When SiH2(NEt2)2 adsorbed on fluorinated α-Al2O3(0001), with 15.3 bridging F per nm² (coverage 0.73 per nm², intact) is calculated with r²SCAN+rVV10, the total Bader charge summed over the adsorbate atoms, net of nuclear charge is 0.04 e and the shift in the local vacuum level above the surface upon adsorption is -0.10 eV.
When MeCHO adsorbed on bare Ru(0001) (coverage 0.99 per nm², intact) is calculated with r²SCAN+rVV10 (remark: at best metastable, as a reacted form is lower in r2SCAN+rVV10), the total Bader charge summed over the adsorbate atoms, net of nuclear charge is -0.56 e and the ΔΦ is -0.51 eV.
When Et2S adsorbed on α-cristobalite SiO2(101) with 4.9 single silanols per nm² (coverage 0.61 per nm², intact) is calculated with r²SCAN+rVV10, the total Bader charge summed over the adsorbate atoms, net of nuclear charge is 0.08 e and the shift in the local vacuum level above the surface upon adsorption is -0.07 eV.
We ran rev-vdW-DF2 on Ni(dmap) adsorbed on Ni/Si-terminated NiSi(111) (dmap: 1-dimethylamino-2-propoxide) and found that its q_Bader(ads) is -0.81 e, its work function shift on adsorption at 1 adsorbate per 1.16 nm² is -1.14 eV and its highest-frequency harmonic mode of the adsorbate is 3044 cm⁻¹.
When acetylacetone (enol) adsorbed on β-Si3N4(0001) with 6.0 F and 6.0 NH per nm² (coverage 0.67 per nm², intact) is calculated with r²SCAN+rVV10, the total Bader charge summed over the adsorbate atoms, net of nuclear charge is 0.03 e and the shift in the local vacuum level above the surface upon adsorption is -0.59 eV.
When MoO2(C2H5)Br/Mo(110) is calculated with rev-vdW-DF2, the q_Bader(ads) is -2.22 e, the work function shift on adsorption at 1 adsorbate per 1.12 nm² is -0.77 eV and the highest-frequency harmonic mode of the adsorbate is 3040 cm⁻¹.
When CHC/Ir(111) is calculated with rev-vdW-DF2, the q_Bader(ads) is -0.43 e, the work function shift on adsorption at 1 adsorbate per 1.03 nm² is -0.38 eV and the highest-frequency harmonic mode of the adsorbate is 3148 cm⁻¹.
When Ru(EtCp)2 adsorbed on TiN(111), with a full layer of NH in the places of the next N (coverage 0.68 per nm², intact) is calculated with r²SCAN+rVV10 (remark: an idealized termination), the total Bader charge summed over the adsorbate atoms, net of nuclear charge is -0.02 e and the ΔΦ is 0.05 eV.
When CHCHCHCHC/Rh(111) is calculated with rev-vdW-DF2, the q_Bader(ads) is -0.48 e, the work function shift on adsorption at 1 adsorbate per 1.01 nm² is -0.74 eV and the highest-frequency harmonic mode of the adsorbate is 3064 cm⁻¹.
When CH3CH2CH2CH on Co/Si-terminated CoSi(100) is calculated with rev-vdW-DF2, the q_Bader(ads) is -0.78 e, the work function shift on adsorption at 1 adsorbate per 1.17 nm² is -0.50 eV and the highest-frequency harmonic mode of the adsorbate is 3016 cm⁻¹.
We ran r²SCAN+rVV10 on H2O on chlorinated m-HfO2(-111) with 2.3 on-top and 6.9 bridge-bonded Cl per nm² (coverage 0.76 per nm², intact) and found that its total Bader charge summed over the adsorbate atoms, net of nuclear charge is 0.02 e and its shift in the local vacuum level above the surface upon adsorption is -0.34 eV.
We ran r²SCAN+rVV10 on HNMe2 adsorbed on Ge(100)-(2×1), with one H on each dimer atom (coverage 0.78 per nm², intact) and found that its total Bader charge summed over the adsorbate atoms, net of nuclear charge is 0.00 e and its shift in the local vacuum level above the surface upon adsorption is -0.28 eV.
When surface-bound Al(N(CH3)2)3Cl on RuAl(100) with aluminum termination is calculated with rev-vdW-DF2, the q_Bader(ads) is -1.25 e, the work function shift on adsorption at 1 adsorbate per 1.61 nm² is -0.05 eV and the highest-frequency harmonic mode of the adsorbate is 3044 cm⁻¹.
When cyclo-CCHCHCHCH_ads at the Hf/N-terminated HfN(100) surface is calculated with rev-vdW-DF2 (remark: the program warned about an electronic state), the q_Bader(ads) is -1.19 e, the work function shift on adsorption at 1 adsorbate per 1.03 nm² is 0.58 eV and the highest-frequency harmonic mode of the adsorbate is 3093 cm⁻¹.
We ran rev-vdW-DF2 on Ni(111) with adsorbed cyclo-C(CHCH2)CHCHCHCH and found that its q_Bader(ads) is -0.52 e, its work function shift on adsorption at 1 adsorbate per 0.85 nm² is -1.28 eV and its highest-frequency harmonic mode of the adsorbate is 3098 cm⁻¹.
We ran rev-vdW-DF2 on CH2CCHCCH2 on Al/Ni-terminated NiAl(110) and found that its q_Bader(ads) is -1.78 e, its work function shift on adsorption at 1 adsorbate per 0.94 nm² is -0.42 eV and its highest-frequency harmonic mode of the adsorbate is 3036 cm⁻¹.
We ran rev-vdW-DF2 on adsorbed SiHCH3 on Si-terminated NbSi2(10-12) and found that its q_Bader(ads) is -0.22 e, its work function shift on adsorption at 1 adsorbate per 1.53 nm² is -0.27 eV and its highest-frequency harmonic mode of the adsorbate is 3030 cm⁻¹.
When tBuNH2 adsorbed on Si0.5Ge0.5(100)-(2×1), with one H on each dimer atom (coverage 0.82 per nm², intact) is calculated with r²SCAN+rVV10 (remark: one random arrangement of the alloy), the total Bader charge summed over the adsorbate atoms, net of nuclear charge is -0.01 e and the shift in the local vacuum level above the surface upon adsorption is -0.21 eV.
We ran rev-vdW-DF2 on ZnI/Cu(111) (remark: some starts fell apart, so it may be short-lived) and found that its q_Bader(ads) is 0.04 e, its work function shift on adsorption at 1 adsorbate per 0.9 nm² is 0.64 eV and its highest-frequency harmonic mode of the adsorbate is 271 cm⁻¹.